Computed values

chalcopyrite InGaP2 [I-42d], -1.5% biaxial strain in the (001) plane by PET-OMAD-S (machine-learned potential) -> strain-induced change in total energy 3.033 meV atom⁻¹, half-trace of the in-plane stress tensor (compression negative) -1.478 GPa
B20 cobalt monosilicide, biaxial ε_∥ = -3%, (001) plane by GFN1-xTB (tight binding) -> strain-induced change in total energy 24.14 meV atom⁻¹, half-trace of the in-plane stress tensor (compression negative) -11.83 GPa
HfSnS4 [P-3m1], (0001) in-plane biaxial strain of +1.6%, no out-of-plane cell relaxation by PBE+D3(BJ) -> strain-induced change in total energy 5.517 meV atom⁻¹, half-trace of the in-plane stress tensor (compression negative) 2.513 GPa
CdZnO2 [Cm], biaxial ε_∥ = -3%, (001) plane by PBE -> strain-induced change in total energy 10.30 meV atom⁻¹, half-trace of the in-plane stress tensor (compression negative) -3.722 GPa
PtPdSi2 [Pmn21], uniaxial strain ∥ [100]: -3%, transverse dimensions constant by LDA (remark: doubtful) -> strain-induced change in total energy 10.66 meV atom⁻¹
chair graphane (CH), shear strain of +4.5% between the [11-20] and [1-100] directions by PBE+D3(BJ) -> strain-induced change in total energy 10.16 meV atom⁻¹, τ 11.42 GPa
SnGeSi2O8 [C2], biaxial ε_∥ = -1.5%, (001) plane by PET-MAD-S 1.6 (machine-learned potential) -> strain-induced change in total energy 0.870 meV atom⁻¹, half-trace of the in-plane stress tensor (compression negative) -0.597 GPa
Pt3Fe [P4/mmm], (001) in-plane biaxial strain of +3.6%, no out-of-plane cell relaxation by MEAM (force field) -> strain-induced change in total energy 56.18 meV atom⁻¹, half-trace of the in-plane stress tensor (compression negative) 15.92 GPa
ZnAl2O4 spinel [Fd-3m], +2.4% biaxial strain in the (001) plane, other dimensions held by SevenNet-0 (machine-learned potential) -> strain-induced change in total energy 13.57 meV atom⁻¹, half-trace of the in-plane stress tensor (compression negative) 8.816 GPa
hexagonal lanthanum oxysulfide, shear strain of +2.25% between the [11-20] and [1-100] directions by PBE -> strain-induced change in total energy 1.376 meV atom⁻¹, τ 0.982 GPa
tetrataenite (NiFe), +3% [001] uniaxial strain by EAM (force field) -> strain-induced change in total energy 2.530 meV atom⁻¹, uniaxial stress (tension positive) 2.536 GPa
calcium chloride (CaCl2) [Fm-3m], shear strain of +1.12% between the [110] and [001] directions by PBEsol -> strain-induced change in total energy 0.065 meV atom⁻¹, τ 0.076 GPa
Al2PAs [R3m], biaxial ε_∥ = +3%, (0001) plane by LDA -> strain-induced change in total energy 20.33 meV atom⁻¹, half-trace of the in-plane stress tensor (compression negative) 4.918 GPa
Cu2ScAlO4 [C2/m], +1% [010] uniaxial strain by r²SCAN -> strain-induced change in total energy 0.645 meV atom⁻¹, uniaxial stress (tension positive) 2.069 GPa
chalcostibite-type copper antimony diselenide, biaxial ε_∥ = -1%, (010) plane by PET-OMAD-S (machine-learned potential) -> strain-induced change in total energy 1.021 meV atom⁻¹, half-trace of the in-plane stress tensor (compression negative) -0.725 GPa
GaAlP2 [Pmc21], shear strain of +2.25% between the [010] and [001] directions by MACE-MPA-0 (machine-learned potential) -> strain-induced change in total energy 1.190 meV atom⁻¹, τ 0.809 GPa
ZrSiC2 [R3m], +0.75% [0001] uniaxial strain by WC -> strain-induced change in total energy 0.645 meV atom⁻¹, uniaxial stress (tension positive) 2.302 GPa
Mg2Mn3AlSe8 [R-3m], (11-20) in-plane biaxial strain of +2%, no out-of-plane cell relaxation by MACE-MPA-0 (machine-learned potential) -> strain-induced change in total energy 7.369 meV atom⁻¹, half-trace of the in-plane stress tensor (compression negative) 2.456 GPa
TiSi [Cmmm], +3% biaxial strain in the (001) plane, other dimensions held by PET-OMAD-S (machine-learned potential) -> strain-induced change in total energy 22.22 meV atom⁻¹, half-trace of the in-plane stress tensor (compression negative) 7.801 GPa
Pb2LaNbO6 [Pmm2], uniaxial strain ∥ [001]: -3%, transverse dimensions constant by MACE-MPA-0 (machine-learned potential) -> strain-induced change in total energy 2.242 meV atom⁻¹, uniaxial stress (tension positive) -1.349 GPa
InGa2As3 [I-4m2], biaxial ε_∥ = +2.4%, (001) plane by PBE -> strain-induced change in total energy 7.448 meV atom⁻¹, half-trace of the in-plane stress tensor (compression negative) 1.951 GPa
Ti2N2O [Cc], -2.4% biaxial strain in the (001) plane by PET-OMat-S (machine-learned potential) -> strain-induced change in total energy 17.80 meV atom⁻¹, half-trace of the in-plane stress tensor (compression negative) -11.53 GPa
WMo3S6Se2 [Pmm2], +1.2% shear strain between [100] and [001] by r2SCAN+D3(BJ) -> strain-induced change in total energy 0.705 meV atom⁻¹, τ 1.019 GPa
Mg2CdO3 [C2/m], +1.5% biaxial strain in the (100) plane by PBEsol -> strain-induced change in total energy 3.512 meV atom⁻¹, half-trace of the in-plane stress tensor (compression negative) 3.598 GPa
TiGe3O8 [C2/m], biaxial ε_∥ = +2%, (010) plane by PET-OMAD-S+D3(BJ) (machine-learned potential) -> strain-induced change in total energy 8.351 meV atom⁻¹, half-trace of the in-plane stress tensor (compression negative) 6.696 GPa
BaSrHf2O6 [Fm-3m], (001) in-plane biaxial strain of -3.6%, no out-of-plane cell relaxation by r²SCAN (remark: doubtful) -> strain-induced change in total energy 58.80 meV atom⁻¹
HfPtSe4 [P2/m], biaxial ε_∥ = +1.5%, (100) plane by PET-OMat-S+D3(BJ) (machine-learned potential) -> strain-induced change in total energy 3.412 meV atom⁻¹, half-trace of the in-plane stress tensor (compression negative) 1.597 GPa
AlIn2Ga3N6 [Cm], uniaxial strain ∥ [100]: +1.5%, transverse dimensions constant by GFN1-xTB (tight binding) -> strain-induced change in total energy 1.458 meV atom⁻¹, uniaxial stress (tension positive) 2.161 GPa
rutile tin dioxide [P42/mnm], biaxial ε_∥ = -1%, (001) plane by PBE -> strain-induced change in total energy 2.338 meV atom⁻¹, half-trace of the in-plane stress tensor (compression negative) -2.721 GPa
Ni2Al [P-3m1], biaxial ε_∥ = +1%, (11-20) plane by MEAM (force field) (remark: doubtful: this method may have relaxed the cell to another structure than the given one) -> strain-induced change in total energy 2.062 meV atom⁻¹, half-trace of the in-plane stress tensor (compression negative) 2.697 GPa
AgCu2Sn [Pmn21], biaxial ε_∥ = -0.5%, (001) plane by PBEsol (remark: doubtful) -> strain-induced change in total energy 0.458 meV atom⁻¹
MoTe2, sheet, +2% biaxial strain in its plane by LDA -> strain-induced change in total energy 8.977 meV atom⁻¹, average in-plane stress σ_2D (+ tensile, − compressive) 2.168 N/m